Within r2SCAN with a full core hole, an O atom (neighbours Ga at 1.86 Å (which has 4 O), In at 2.15 Å (6 O), In at 2.35 Å (6 O), In at 2.45 Å (6 O)) in a-InGaZnO<sub>4</sub> obtained at a quenching rate of 270 K ps⁻¹ (defect-free, quenched sample 1, 1 eV broadening, energy scale calibrated to ZnO's measured peak) (remark: not checked against measurements; a learned potential made the glass) is found to have a peak cross-section of the O K-edge absorption (1st of 5 peaks) of 1.29 Mb, a peak cross-section of the O K-edge absorption (2nd of 5 peaks) of 0.76 Mb, a peak cross-section of the O K-edge absorption (3rd of 5 peaks) of 0.65 Mb, a peak cross-section of the O K-edge absorption (4th of 5 peaks) of 0.45 Mb and a peak cross-section of the O K-edge absorption (5th of 5 peaks) of 0.45 Mb.